* tetragonal Zr$_3$Te (I-4, tetragonal): r2SCAN, for the best-conducting or the mean polarisation (remark: above a zero of ε1 at 0.49 eV that is too damped to count) energy ħω_pl of the lowest plasma resonance (highest-conductivity or mean polarisation) 17.54 eV
* tetragonal HgNa$_2$O$_2$ (I4/mmm, tetragonal): r²SCAN shear modulus 25 GPa, Young modulus 64 GPa
* rhombohedral HgP (R-3m, rhombohedral): r²SCAN density 7.95 g cm⁻³, cohesive energy 1.91 eV/atom
* Ti2Nb3Mo4 (P-3m1), (21-33) surface: r2SCAN+rVV10 specific surface energy 3.07 J m⁻²
* CuZn2GaS4 (I-42m): phonons at Γ and the response to a field (r2SCAN) static relative permittivity supplied to AMSET 9.0, effective polar optical phonon energy ħω_po 40 meV
* orthorhombic Sn$_3$Hg$_3$Th$_2$ (Pmmm, orthorhombic): r²SCAN ΔE$_f$ -0.40 eV/atom
* triclinic SnCdAg$_2$Te$_3$S (P1, triclinic), temperature: 300: HSE lattice thermal conductivity along the c axis at 300 K (BTE, HSE06) 0.96 W/mK, κ$_L$ enhancement of the isotopically pure crystal over natural abundance at 300 K in HSE06 0.47 %
* Sc2Se (Pnma): r²SCAN ΔE$_f$ -1.14 eV/atom